compound & space group & system & theory & remark & result \\
\hline
amorphous SiO$_2$ surface with OH at an areal density of 4.1 nm⁻² & - & C atom (in C2H6NSb; bonded to 3 H and N; one of 2 alike) of the adsorbed product of the step O-H* + O-Sb(NMe2)2* → (O)2Sb(NMe2)* + HNMe2 (earlier: Sb(NMe2)3 binds at O-H and loses NMe2 as HNMe2), at a coverage of 0.69/nm² & PBEsol ΔSCF on r2SCAN+rVV10 geometries & not checked against measurements; one small patch, and a learned potential made the glass; the surface is metastable, as it has a lower form; the product may have lower forms; less sure, as electrons probably drifted into a level that the hole pulls down & core-level C 1s binding-energy shift (relative to C bonded to 3 H and N in gaseous Sb(NMe2)3) 0.25 eV \\
the gas-phase dissociation NbO(OH)(OiPr)2⁺ → NbO(OH)(OiPr) + OiPr⁺ (rearranged) & - & - & ωB97M-V//ωB97X-D3(BJ) & not checked against measurements & reaction energy for dissociation at 0 K 0.92 eV \\
SrTiO$_3$ in the amorphous state & - & reaction Ti-O + NH3 → Ti-NH2 + H-O of one molecule with one Ti-O bond, at one 1.83 Å bond picked as typical, with the attacked Ti bonded to 5 O, and the leaving O to 2 Ti and 2 Sr at angles of 90°, 94° and 129° to the bond, before the molecule comes & r2SCAN+rVV10 & a learned potential made the glass & q$_{Bader}$(attacked Ti) 2.18 e; q$_{Bader}$(leaving O) -1.27 e \\
the gas-phase protolysis HfI4 + CH3C(O)OH → Hf(CH3C(O)O)I3 + HI & - & - & transition-state theory with Eckart tunneling on PBE0-D3(BJ)//ωB97X-D3(BJ) & the same calculation in ωB97M-V missed its lab check on rates & log₁₀ of the rate coefficient in cm³ molecule⁻¹ s⁻¹ at 100 °C in the high-pressure limit -14.9; log₁₀ of the rate coefficient in cm³ molecule⁻¹ s⁻¹ at 200 °C in the high-pressure limit -14.8; log₁₀ of the rate coefficient in cm³ molecule⁻¹ s⁻¹ at 300 °C in the high-pressure limit -14.7; log₁₀ of the rate coefficient in cm³ molecule⁻¹ s⁻¹ at 400 °C in the high-pressure limit -14.6 \\
sapphire (aluminum(III) oxide) & - & substitutional vanadium impurity at the aluminum site, direction-averaged, defect charge +2, carrier-phonon scattering not included & HSE06 (partly with r2SCAN force constants) + T-matrix and Boltzmann transport & the same calculation in r2SCAN missed its lab check on dopants that give free carriers; the defect's scattering is probably a little low & critical defect concentration for a 10% drop in κ$_L$ at 300 K 4.7e+19 per cm³; critical defect concentration for a 50% drop in κ$_L$ at 300 K 8.9e+20 per cm³ \\
(2×1)-reconstructed Si(100) surface with each dimer atom capped by one F & - & F atom (bonded to Si of the surface; one of 2 alike) of reacted SF6 (split into F4S (with no bond to the surface) and 2 × F (on Si)), at a coverage of 0.85/nm² & HSE06 ΔSCF on r2SCAN+rVV10 geometries & its lab check passed, but had no case like this; other products may be lower & F 1s core-level binding energy (CLBE, from the surface's pre-adsorption vacuum level, aligned to one measured peak) 692.18 eV \\
amorphous InGaZnO_x (In/Ga/Zn molar ratio 1/1/2) & - & O atom (bonded to 1 In, 1 Ga and 1 Zn; 2.73 Å from the defect) at an O vacancy (charge 0; the missing O was bonded to 1 Ga and 3 Zn; nearest metals Ga at 1.4 Å, Zn at 1.7 Å, Zn at 1.7 Å, Zn at 2.3 Å and Zn at 3.3 Å) & HSE06 on r2SCAN geometries & such values missed their lab check; a learned potential made the glass & ¹⁷O C_Q 4.56 MHz \\
amorphous Ta$_2$O$_5$ surface with OH at an areal density of 4.7 nm⁻² & - & Al atom (in C4H10AlO; bonded to O and C, and to 2 O of the surface) of the adsorbed product of the step O-H* + AlMe2(OiPr) → O-AlMe(OiPr)* + CH4, at a coverage of 0.79/nm² & HSE06 ΔSCF on r2SCAN+rVV10 geometries & not checked against measurements; one small patch, and a learned potential made the glass; the surface is metastable, as it has a lower form; the product may have lower forms & Al 2p3/2 XPS chemical shift with respect to Al bound to O and 2 C in gas-phase dimethylaluminium isopropoxide -1.23 eV \\
W(110)/a-Al$_2$O$_3$/W(110) & - & W atom (bonded to 2 Al at 2.56 to 2.61 Å and 10 W at 2.64 to 3.25 Å; in the electrode's outer plane) in a stack & r2SCAN & one small model of the interface; the stack has a lower, rebuilt form & Bader charge on W in the ground state -0.91 e \\
free-standing ZrO$_2$ slab (parent phase: tetragonal P42/nmc, orientation: (101), cation layers: 6) & - & 3.6 × 3.6 × 5.2 Å indexing cell, bare, 1 Zr replaced by Ge per 45 Å² cell, dopants in the top cation layer & r2SCAN+rVV10 & not checked against measurements & dopant-induced mean bond-vector change of cation layer 1 (layers counted from the face near the dopants) 0.38 angstrom; dopant-induced mean bond-vector change of cation layer 2 (layers counted from the face near the dopants) 0.20 angstrom; dopant-induced mean bond-vector change of cation layer 3 (layers counted from the face near the dopants) 0.06 angstrom; dopant-induced mean bond-vector change of cation layer 4 (layers counted from the face near the dopants) 0.02 angstrom; dopant-induced mean bond-vector change of cation layer 5 (layers counted from the face near the dopants) 0.01 angstrom; dopant-induced mean bond-vector change of cation layer 6 (layers counted from the face near the dopants) 0.01 angstrom \\
free-standing (110) slab of monoclinic (P21/c) Hf$_{0.5}$Zr$_{0.5}$O$_2$ with 8 cation layers & - & alternating Hf and Zr planes, 3 NH$_3$ adsorbed per 38 Å² cell on each surface & r2SCAN+rVV10 & not checked against measurements; some molecules are loosely bound and turn easily; sensitive to the arrangement of H & vacuum-level difference ΔE$_{vac}$ between the two sides (absolute value) 0.05 eV; IP − IP_bare (each from the bulk valence band edge and averaged over both faces) -0.61 eV \\
loss of one O atom from adsorbed N$_2$O to the Ir(111) surface, leaving N$_2$* and O*, at a PF$_3$ precoverage of 2.9 per nm² & - & periodic surface cell of 1.03 square nanometres & optB88-vdW//rev-vdW-DF2 & the same calculation in rev-vdW-DF2 missed its lab check on clean surfaces' barriers & reaction barrier measured from the adsorbed reactant 0.09 eV; reverse barrier height, E$_b$,rev, from products at infinite separation on the surface 2.29 eV; E$_{TS}$ relative to the gas-phase reactant -0.62 eV; difference in gas-referenced transition-state energy between the covered and clean surfaces (covered − clean) -0.04 eV \\
fluorinated monoclinic HfO2(001), with 7.6 bridging F per nm², then modified (added HF: 0.9 per nm²) & - & recoil ejection of F from the surface, outward normal impulse on an outermost fluorine atom bound to 1 surface hafnium atom, recoil energy 8.155 eV, one trajectory in a 1.06 nm² simulation cell at 0 K & r2SCAN molecular dynamics & the fragment may still share charge with the slab where its flight was stopped & vertical rise Δz of F at 58.06 fs 3.54 angstrom \\
platinum cobaltate & R$\bar{3}$m, #166 & delafossite structure, in shear on (0001) along [01-10], other stresses relaxed & r2SCAN & - & bond distance r_Pt–O (bond with the largest elongation, shear strain 36.8%) 2.161 angstrom; bond distance r_Pt–O (bond with the largest elongation, shear strain 38.5%) 2.202 angstrom; bond distance r_Pt–O (bond with the largest elongation, shear strain 42%) 2.424 angstrom \\
clean (11$\bar{2}$0)-oriented AlN surface & - & reaction Zn(C2H5)2(g) → ZnC2H5* + C2H5* (dissociative adsorption; ZnC2H5 goes to the N atom and C2H5 to the Al atom) at two bonded surface atoms (bare Al and bare N), computational cell spanning 1.07 nm^2 & HSE06-D3(BJ)//r2SCAN+rVV10 & its k-points omit Γ, so the gap may be too wide & calculated E$_{LUMO}$ − E$_{HOMO}$ of the thin slab before the step (surface states counted) 4.75 eV; vacuum-aligned highest occupied eigenvalue of the initial slab -6.55 eV; E$_{LUMO}$ of the slab vs. vacuum (before the step) -1.80 eV \\
reaction Ru(Me-amd)2(CO)2* → Ru(Me-amd)2(CO)* + CO* on Al-terminated RuAl(100) precovered with 2.5 CH3 per nm² & - & 1.61 nm² cell, Me-amd: N,N'-dimethylacetamidinate & RPBE//rev-vdW-DF2 & the barrier may be far too high, as the path may not begin at the reactant's lowest pose; the saddle has no imaginary mode on a rigid slab; any barrier to entering the layer is left out; DFT didn't follow the whole path & E$_{TS}$ relative to the gas-phase reactant 1.31 eV \\
periclase (magnesium monoxide) & - & substitutional gallium impurity at the magnesium site next to hydrogen in an interstitial position (Ga$_{\mathrm{Mg}}$–H$_{\mathrm{i}}$), charge -1, spin 1/2, about C3v symmetry, nucleus: O with 5 Mg at 2.01 to 2.11 Å and 1 Ga at 2.28 Å, 2.28 Å from the atom with the most spin, mean of 3 alike & DD-PBE0 on HSE06 geometries & this charge is never the stable one & ¹⁷O Fermi contact term -138 MHz; axial component of the ¹⁷O hyperfine tensor, (A∥ − A$_{iso}$)/2 -13.9 MHz; e²qQ/h for ¹⁷O -0.44 MHz; ∫(ρ↑ − ρ↓) dV over the atom's Voronoi cell 0.096 electrons \\
gaseous AgO & - & name: silver monoxide & binary-encounter-Bethe (BEB) theory on G0W0 levels//ωB97X-D3(BJ) & not checked against measurements & total ionisation cross section σ$_{ion}$ for 10 eV electrons 0.0880 Å²; total ionisation cross section σ$_{ion}$ for 12 eV electrons 0.481 Å²; total ionisation cross section σ$_{ion}$ for 15 eV electrons 1.38 Å²; total ionisation cross section σ$_{ion}$ for 20 eV electrons 3.02 Å²; total ionisation cross section σ$_{ion}$ for 30 eV electrons 5.17 Å²; total ionisation cross section σ$_{ion}$ for 50 eV electrons 7.06 Å² \\
bare TiN(100) & - & Si atom (bonded to 3 O and C, and to N of the surface) of intact adsorbed Si(nPr)(OMe)3, coverage 0.56 per nm² & r2SCAN ΔSCF on r2SCAN+rVV10 geometries & its lab check passed, but had no case like this; the hole is probably overscreened in this small cell & Si 2p3/2 core-level binding energy (CLBE, Fermi-level reference, aligned to one measured peak) 102.70 eV \\
Ge(111), with one H on each top Ge atom & - & Si atom (in C3H9Si; bonded to 3 C, and to Ge of the surface) of the adsorbed product of the step Ge-H* + SiMe3(NMe2) → Ge-SiMe3* + HNMe2, coverage 0.80 per nm² & r2SCAN ΔSCF on r2SCAN+rVV10 geometries & not checked against measurements; the product may have lower forms & Si 2p3/2 XPS chemical shift vs. Si bonded to N and 3 C in gas-phase DMATMS -1.30 eV; initial-state term of the Si 2p3/2 core-level binding-energy shift relative to Si with one N and 3 C neighbours in gaseous dimethylaminotrimethylsilane 0.78 eV; silicon 2p3/2 shift, final-state (screening) part, relative to Si bonded to N and 3 C in gaseous dimethylaminotrimethylsilane -2.08 eV \\
reactant complex of the gas-phase ligand exchange In(CH3)3 + Si(CH3)3(N(CH3)2) → In(N(CH3)2)(CH3)2 + Si(CH3)4 & - & S = 0 & PW6B95-D3(BJ)//ωB97X-D3(BJ) & not checked against measurements & enthalpy relative to the separated reactants at 298 K -64.1 kJ mol⁻¹ \\
N on Si's site near the interface of pseudomorphic Si0.75Ge0.25 on Si(001) & - & 2.4 Å from interface 1 into the Si, bonded to 4 Si atoms & HSE06 & one site in one model & net spin moment of the cell at charge 0 1 μ_B; nearest-neighbour distance of the N atom (N–Si), q = 0 1.832 angstrom; intrinsic atomic orbital charge, N atom, q = 0 -0.96 e; maximum Hirshfeld spin moment on a single atom (Si), charge state 0 0.48 μ_B \\
Zn-decorated Σ13(431)/[$\bar{1}$11] STGB in bcc-Mo & - & substituted for Mo, areal solute concentration 3.95 atoms/nm² & PBEsol + Landauer transport & the same calculation in r2SCAN missed its lab check on pure metals' clean boundaries; may not be converged & solute-induced increase in specific grain boundary resistance 0.16 fΩ m²; Sharvin-corrected specific resistance 0.930 fΩ m²; mean electron reflection probability 53.3 %; Landauer conductance per unit area 0.5726 ×10¹⁵ S/m² \\
TiO$_2$(001) (anatase, hydroxylated, terminal OH at 4.7 nm⁻²) & - & N atom (bonded to 3 H, and to Ti of the surface) of intact adsorbed NH3, at a coverage of 0.78/nm² & r2SCAN ΔSCF on r2SCAN+rVV10 geometries & not checked against measurements; the real surface's full reconstruction is left out; at best metastable, as a reacted form is lower & N 1s binding energy shift relative to N bonded to 3 H in gas-phase NH$_3$ 0.35 eV; initial-state term of ΔE$_B$(N 1s) relative to N attached to 3 H in NH$_3$ gas 2.41 eV; N 1s BE shift due to final-state effects, referenced to N with 3 bonded H neighbors in NH$_3$ vapor -2.06 eV \\